{"compound": "ScInAlGaO6", "space_group": "R3", "method": "DFT (PBE)", "E_mix (ref. ScInAl2O6 and ScInGa2O6, both R3) [meV/atom]": 1.743}